First-principles data

hexagonal ZnS, wurtzite input cell
functional: optB88-vdW
remark: doubtful: it includes the strain energy of another functional's geometry
total energy with respect to the P63mc structure (form 1): 5.54 meV/atom

6H-SiC, initial space group P63mc, form 2
functional: non-SCC DFTB (tight binding)
total energy with respect to the P63mc structure (form 1): -2.67 meV/atom